Calculated properties

We ran r2SCAN on Pr4Th3Ni3 [P63mc] (remark: 4f moments left out) and found that its total magnetic moment per atom is 0.00 μB per atom.

When Zr₃Ta₈C₇ [C2/m, no. 12] is calculated with r2SCAN, the formation energy from the elements is -0.68 eV/atom.

We ran r2SCAN on MnAlB [Cmcm] and found that its shear modulus μ is 106 GPa and its Young's modulus E is 249 GPa.

We ran HSE06 on Mg2Sn3Se5S3 [P213] and found that its calculated E_g is 1.41 eV.

When LuCu₃O₆ [C2/m, no. 12] is calculated with r2SCAN+U+rVV10, the V/N is 11.0 A^3/atom.

We ran r2SCAN on Ca₃CdO₄ [Pm-3m, no. 221] and found that its formation energy from the elements is -2.75 eV/atom.

We ran r2SCAN on CaHf₂O₅ [Cmcm, no. 63] and found that its calculated density is 6.85 g cm⁻³, its energy relative to competing phases is 50 meV per atom and its atomisation energy per atom is 7.31 eV/atom.

When Cs₂HgSnS₄ [P2₁/c, no. 14] is calculated with r2SCAN+rVV10, the shear modulus μ is 7 GPa and the Young's modulus E is 19 GPa.

When the Sc_Zr defect in Zr₂SnO₆ [P4₂/mnm, no. 136] is calculated with r2SCAN, against HSE06's band edges, the depth of the impurity acceptor level above the top of the valence band is 0.66 eV and the energy separation between the deepest defect level and the nearest band edge is 0.66 eV.

We ran r2SCAN on half-Heusler ZrCoBi and found that its V/N is 19.7 A^3/atom.

When Hf₃TiB₈O₂₀ [P1, no. 1] is calculated with r2SCAN, the total magnetic moment per atom is 0.00 μB per atom.

When a (20-21)-oriented surface of MnCoSb₂ [P-3m1, no. 164] is calculated with r2SCAN, the vacuum work function is 4.52 eV.

When Li₃W₂N₅ [Cmc2₁, no. 36] is calculated with G0W0 with spin-orbit coupling, the calculated E_g is 3.09 eV.

When Y₆Ni₂₃ [R3m, no. 160] is calculated with r2SCAN, the formation energy from the elements is -0.29 eV/atom.

We ran DD-r2SCANH with spin-orbit coupling on LiSr₃AlSb₂Se₂ [P2/m, no. 10] and found that its difference between the lowest direct and fundamental band gaps (E_dir − E_g) in DD-r2SCANH is 0.08 eV.

When Li on Zn's site in ZnUO4 [Pbcn] is calculated with the study of a defect (r2SCAN, against HSE06's band edges), the defect formation enthalpy at mid-gap E_F under the growth conditions most favourable to the defect is 0.44 eV.

We ran r2SCAN on Mg₂Co₁₂Ni₈GaB₆ [Fm-3m, no. 225] and found that its V/N is 10.0 A^3/atom.

We ran r2SCAN on BaYHf₂N₄ [R-3m, no. 166] and found that its shear modulus μ is 122 GPa and its Young's modulus E is 296 GPa.

We ran r2SCAN on SrHfTeO6 [P312] and found that its formation energy from the elements is -2.56 eV/atom.

We ran r2SCAN on Sc₂SbSe [R-3m, no. 166] and found that its formation energy from the elements is -1.46 eV/atom.

When MgInAlSiO₆ [P2₁, no. 4] is calculated with DD-RSH-CAM with spin-orbit coupling, the calculated DD-RSH-CAM minimum direct gap minus fundamental gap is 0.00 eV.

When a (11-20)-oriented surface of GaAlSe₃ [R3m, no. 160] is calculated with r2SCAN+rVV10, the surface energy is 0.57 J m-2.

We ran r2SCAN on Zn₂Ga₂S₅ [P1, no. 1] and found that its formation energy from the elements is -0.89 eV/atom.

When RbLa₂O₂ [I4/mmm, no. 139] is calculated with r2SCAN+rVV10, the formation energy from the elements is -2.39 eV/atom.